Computed values

Compound & Symmetry & Theory & Result \\
\hline
Sr$_2$Mn$_2$Ni$_{15}$ & R-3m & r2SCAN & distance between nearest nickel atoms 2.39 Å; distance between nearest manganese atoms 2.52 Å; shortest Sr–Mn bond length 3.01 Å \\
CsTl2BrF2 & P21/m & r2SCAN+rVV10 & shortest Tl–F bond length 2.39 Å; shortest Cs–F bond length 2.91 Å; shortest Tl–Br bond length 3.11 Å \\
BaMg4AgIn2 & R-3m & r2SCAN & shortest Mg–Ag bond length 2.66 Å; shortest Mg–In bond length 2.85 Å; shortest Ba–Mg bond length 3.68 Å \\
Mn2ZnN & C2/m & r2SCAN & shortest Mn–N bond length 1.98 Å; shortest Mn–Zn bond length 2.69 Å \\
TlPdF$_4$ & C2/c & r2SCAN & shortest Pd–F bond length 1.94 Å; shortest Tl–F bond length 2.61 Å \\
Fr$_2$S$_2$ & Immm & r2SCAN+rVV10 & distance between nearest sulfur atoms 2.11 Å; shortest Fr–S bond length 3.53 Å \\
BaCuCrF$_7$ & C2 & r2SCAN+U & shortest Cu–F bond length 1.84 Å; shortest Cr–F bond length 1.87 Å; shortest Ba–F bond length 2.67 Å \\
SrPdIn & Pnma & r2SCAN & shortest Pd–In bond length 2.84 Å; shortest Sr–Pd bond length 3.18 Å \\
La$_3$SbAs & Pnma & r2SCAN+rVV10 & shortest La–As bond length 3.00 Å; shortest La–Sb bond length 3.22 Å \\
CaRhAs & I4/mmm & r2SCAN & shortest Rh–As bond length 2.58 Å; shortest Ca–Rh bond length 2.98 Å \\
Mg$_5$Au$_2$Zn & Pbam & r2SCAN & shortest Mg–Zn bond length 2.72 Å; shortest Mg–Au bond length 2.82 Å \\
C$_{16}$H$_{15}$N$_3$O$_5$ & P-1 & r2SCAN+rVV10 & shortest H–N bond length 1.02 Å; shortest C–H bond length 1.08 Å; shortest C–N bond length 1.17 Å; shortest C–O bond length 1.22 Å; shortest O–N bond length 1.23 Å; distance between nearest carbon atoms 1.35 Å \\
Cu3Mn3Te2O16 & Cm & r2SCAN+U & shortest Cu–O bond length 1.86 Å; shortest Mn–O bond length 1.86 Å; shortest Te–O bond length 1.87 Å \\
LaScAl$_6$ & P-6m2 & r2SCAN & distance between nearest aluminum atoms 2.68 Å; shortest Sc–Al bond length 3.05 Å; shortest La–Al bond length 3.11 Å \\
Mg$_4$In$_7$Al & P-3m1 & r2SCAN & shortest In–Al bond length 2.93 Å; shortest Mg–In bond length 3.05 Å \\
Cs$_4$CaSn$_3$Cl$_{12}$ & Im-3m & r2SCAN+rVV10 & shortest Ca–Cl bond length 2.70 Å; shortest Sn–Cl bond length 2.75 Å; shortest Cs–Cl bond length 3.88 Å \\
AgBiMnCl$_6$ & P-31c & r2SCAN+U+rVV10 & shortest Mn–Cl bond length 2.54 Å; shortest Bi–Cl bond length 2.72 Å; shortest Ag–Cl bond length 2.74 Å \\
LaMg$_5$Pt$_2$ & Immm & r2SCAN & shortest Mg–Pt bond length 2.67 Å; shortest La–Pt bond length 3.14 Å \\
C42H24N4 & P-1 & r2SCAN+rVV10 & shortest C–H bond length 1.08 Å; shortest C–N bond length 1.16 Å; distance between nearest carbon atoms 1.36 Å \\
ScHfIrPt & F-43m & r2SCAN & shortest Hf–Ir bond length 2.83 Å; shortest Hf–Pt bond length 2.83 Å; shortest Sc–Ir bond length 2.83 Å \\
Sc$_3$Sn$_7$ & Cmmm & r2SCAN & distance between nearest tin atoms 2.94 Å; shortest Sc–Sn bond length 3.04 Å \\
CaGeP$_2$ & C2/c & r2SCAN & shortest Ge–P bond length 2.30 Å; shortest Ca–P bond length 2.88 Å \\
Y$_3$Sc$_4$S$_8$ & C2/m & r2SCAN & shortest Sc–S bond length 2.62 Å; shortest Y–S bond length 2.68 Å \\
Cs$_2$AlTe$_3$O$_{12}$ & R-3m & r2SCAN & shortest Te–O bond length 1.87 Å; shortest Al–O bond length 1.90 Å; shortest Cs–O bond length 3.08 Å \\
La$_2$Pd$_4$PtSn$_3$ & P-4m2 & r2SCAN & shortest Pd–Sn bond length 2.60 Å; shortest Pd–Pt bond length 2.74 Å; shortest La–Pd bond length 3.25 Å \\
La$_{12}$Co$_5$Al & C2/m & r2SCAN & shortest La–Co bond length 2.42 Å; shortest La–Al bond length 3.51 Å \\
Zr$_2$CuBi$_3$ & P-4m2 & r2SCAN & shortest Cu–Bi bond length 2.86 Å; shortest Zr–Bi bond length 3.02 Å \\
TbTiGe & P4/nmm & r2SCAN & shortest Ti–Ge bond length 2.75 Å; shortest Tb–Ge bond length 2.98 Å \\
AgTi2Se4 & P2/m & r2SCAN & shortest Ti–Se bond length 2.57 Å; shortest Ag–Se bond length 2.75 Å \\
FeCoIr$_6$ & P4/mmm & r2SCAN & shortest Co–Ir bond length 2.67 Å; distance between nearest iridium atoms 2.67 Å; shortest Fe–Ir bond length 2.69 Å \\
C$_5$H$_3$BrO$_2$ & Pna2$_1$ & r2SCAN+rVV10 & shortest C–H bond length 1.08 Å; shortest C–O bond length 1.21 Å; distance between nearest carbon atoms 1.35 Å; shortest C–Br bond length 1.88 Å \\
Eu$_3$Rh$_4$Al$_{12}$ & P6$_3$/mmc & r2SCAN & shortest Rh–Al bond length 2.40 Å; shortest Eu–Al bond length 2.96 Å \\